First-principles data

With GLLB-SC, we obtain for ordered Hf<sub>0.75</sub>Ti<sub>0.25</sub>S<sub>2</sub> (#10) (with the lattice vectors of Hf<sub>3</sub>ZrS<sub>8</sub>) (remark: doubtful) a conduction-band effective mass of 0.90 m₀. Calculations on TiLaO<sub>2</sub>S (#123) with DFT-PBE yield an E<sub>f</sub> of -2.53 eV per atom.